Q: What does r²SCAN give for Sn2CuMg (space group Cmcm, No. 63)?
A: The density ρ is 6.348 g cm⁻³, the average nearest-neighbor distance ⟨d_NN⟩ is 2.794 angstrom, the unit-cell parameter a is 4.082 angstrom, the unit-cell parameter b is 10.35 angstrom, the c-axis lattice parameter is 8.053 angstrom and the mean distance d_avg of the 9 nearest atoms from the Cu site is 2.839 angstrom.

Task: estimate the rev-vdW-DF2 result for rock-salt CaO (space group Fm-3m).
Answer: density ρ 3.365 g cm⁻³, average nearest-neighbor distance ⟨d_NN⟩ 2.401 angstrom, unit-cell parameter a 4.801 angstrom and mean distance d_avg of the 3 nearest atoms from the Ca site 2.401 angstrom
Experiment gives it a density of 3.32 g/cm³ (theoretical density) and a = 4.811 Å (fcc, 298 K).

Task: estimate the r²SCAN result for RhSbTe (space group Pmn21, No. 31).
Answer: density ρ 8.430 g cm⁻³, average nearest-neighbor distance ⟨d_NN⟩ 2.631 angstrom, unit-cell parameter a 4.029 angstrom, unit-cell parameter b 5.346 angstrom, c-axis lattice parameter 6.443 angstrom and mean distance d_avg of the 6 nearest atoms from the Rh site 2.653 angstrom
In experiments on RhSbTe (pyrite type), the density is 8.96 g/cm³ (298 K, X-ray density).

Task: estimate the HSE06 result for AgBC4N4 (space group P-43m) (-0.8% uniaxial strain along [001]).
Answer: density ρ 1.913 g cm⁻³, average nearest-neighbor distance ⟨d_NN⟩ 1.306 angstrom, minimum first-shell distance around C 1.151 angstrom, longest center-to-vertex distance in the C coordination polyhedron 1.151 angstrom and mean lateral strain ε_lat 0.374 %
Experimentally, unstrained AgBC4N4 (cubic, P-43m) has a density of 1.964 g/cm³ (X-ray density).

Q: What does r²SCAN give for SiGe2 (space group P6222, No. 180)?
A: The density ρ is 5.406 g cm⁻³, the average nearest-neighbor distance ⟨d_NN⟩ is 2.850 angstrom, the unit-cell parameter a is 4.985 angstrom, the c-axis lattice parameter is 7.422 angstrom and the mean distance d_avg of the 10 nearest atoms from the Si site is 2.869 angstrom.

Q: What does r²SCAN give for GaInAg2S4 (space group I-42m, No. 121)?
A: The density ρ is 4.784 g cm⁻³, the average nearest-neighbor distance ⟨d_NN⟩ is 2.383 angstrom, the unit-cell parameter a is 5.499 angstrom, the c-axis lattice parameter is 12.13 angstrom and the mean distance d_avg of the 4 nearest atoms from the Ag site is 2.546 angstrom.

Task: estimate the PBEsol result for Fr2P3 (space group Fmmm, No. 69).
Answer: density ρ 4.970 g cm⁻³, average nearest-neighbor distance ⟨d_NN⟩ 2.754 angstrom, unit-cell parameter a 9.492 angstrom, unit-cell parameter b 10.03 angstrom, c-axis lattice parameter 15.13 angstrom and mean distance d_avg of the 2 nearest atoms from the P site 2.155 angstrom

Task: estimate the r²SCAN result for RhSiS (space group P21/c, No. 14).
Answer: density ρ 5.792 g cm⁻³, average nearest-neighbor distance ⟨d_NN⟩ 2.298 angstrom, unit-cell parameter a 5.787 angstrom, unit-cell parameter b 5.865 angstrom, c-axis lattice parameter 5.850 angstrom and lattice parameter β (conventional cell) 109.7 °

Task: estimate the r²SCAN result for CrNb3 (space group P63/mmc, No. 194).
Answer: density ρ 8.121 g cm⁻³, average nearest-neighbor distance ⟨d_NN⟩ 2.613 angstrom, unit-cell parameter a 5.268 angstrom, c-axis lattice parameter 16.88 angstrom and min. NN distance for Cr 2.429 angstrom

Q: What does r²SCAN give for Al3Cu3Ag (space group R3m, No. 160)?
A: The density ρ is 6.444 g cm⁻³, the average nearest-neighbor distance ⟨d_NN⟩ is 2.589 angstrom, the unit-cell parameter a is 2.774 angstrom, the c-axis lattice parameter is 44.02 angstrom and the mean distance d_avg of the 12 nearest atoms from the Ag site is 2.799 angstrom.

Task: estimate the r²SCAN result for ZnBaO2 (space group P4/nmm, No. 129).
Answer: density ρ 6.436 g cm⁻³, average nearest-neighbor distance ⟨d_NN⟩ 2.171 angstrom, unit-cell parameter a 3.955 angstrom, c-axis lattice parameter 7.743 angstrom and mean distance d_avg of the 5 nearest atoms from the Zn site 2.073 angstrom

Task: estimate the r2SCAN+rVV10 result for NiSb2Se6 (space group C2/m, No. 12).
Answer: density ρ 6.046 g cm⁻³, average nearest-neighbor distance ⟨d_NN⟩ 2.459 angstrom, unit-cell parameter a 11.36 angstrom, unit-cell parameter b 3.788 angstrom, c-axis lattice parameter 10.25 angstrom and lattice parameter β (conventional cell) 104.8 °

Task: estimate the rev-vdW-DF2 result for Mo3VSe7Te (space group P3m1, No. 156).
Answer: density ρ 6.737 g cm⁻³, average nearest-neighbor distance ⟨d_NN⟩ 2.546 angstrom, unit-cell parameter a 3.338 angstrom, c-axis lattice parameter 26.04 angstrom and mean distance d_avg of the 6 nearest atoms from the V site 2.497 angstrom

Task: estimate the HSE06+D3 result for C4H5BrAtN3 (space group P-1, No. 2).
Answer: density ρ 3.097 g cm⁻³, average nearest-neighbor distance ⟨d_NN⟩ 1.272 angstrom, unit-cell parameter a 6.122 angstrom, unit-cell parameter b 8.038 angstrom, c-axis lattice parameter 8.706 angstrom and mean first-shell distance at the At site 2.470 angstrom

Q: What does r²SCAN give for Ag5Cd4 (space group I4/mmm, No. 139)?
A: The density ρ is 9.739 g cm⁻³, the average nearest-neighbor distance ⟨d_NN⟩ is 2.913 angstrom, the unit-cell parameter a is 8.926 angstrom, the c-axis lattice parameter is 4.234 angstrom and the mean distance d_avg of the 12 nearest atoms from the Cd site is 3.006 angstrom.

Task: estimate the r²SCAN result for Al2Ag3Y (space group Cmmm, No. 65).
Answer: density ρ 6.811 g cm⁻³, average nearest-neighbor distance ⟨d_NN⟩ 2.759 angstrom, unit-cell parameter a 5.365 angstrom, unit-cell parameter b 9.511 angstrom, c-axis lattice parameter 4.458 angstrom and mean first-shell distance at the Ag site 2.888 angstrom